{"compound": "NiSi2 (nickel disilicide)", "system": "open [11-2] step on the (111) surface, structure fluorite, unreconstructed, step height 1 layer", "method": "RPBE on rescaled PBEsol geometries", "remark": "the same calculation in r2SCAN+rVV10 missed its lab check; not converged with the slab's thickness or the k-mesh", "step line energy normalized to that of the B step (close-packed, triangular microfacet)": 1.76}
{"compound": "MoSi2", "system": "step along [3-31] on the (110) surface, C11b structure, unreconstructed, one layer high", "method": "r²SCAN+rVV10 on rescaled PBEsol geometries", "remark": "this method missed its lab check; not converged with the slab's thickness or the k-mesh", "step energy per unit length normalized to that of the step along [1-10]": 2.24}